r²SCAN gives an O atom (of a hydroxyl; neighbours Zn at 2.00 Å (which has 4 O), Zn at 2.01 Å (4 O), Zn at 2.06 Å (4 O); H at 0.998 Å; 1.0 Å from the defect) at interstitial H (charge -1; as a hydroxyl; nearest metals Zn at 2.4 Å, Zn at 2.4 Å, Zn at 2.5 Å, Zn at 2.5 Å and Ga at 2.6 Å) in underdense amorphous InGaZnO4 of density 4.75 g/cm³ (remark: such values missed their lab check; a learned potential made the glass; it may ionize in a larger cell; metals trap two of the electrons, and in HSE06 such forms are almost never as stable as charge +1) a ¹⁷O quadrupole coupling C_Q (eQV_zz/h) of -4.59 MHz and an EFG asymmetry parameter η of 0.62.